DFT-HSE06 run on Zr5FeZn4 in P4/mmm, (110) surface, 9.2 Å film finished: density of states within about 0.2 eV of the Fermi energy = 0.414 states/eV per atom, spin polarisation near the Fermi level = -6.39 %, highest spin magnetic moment among all atomic sites = 2.869 μB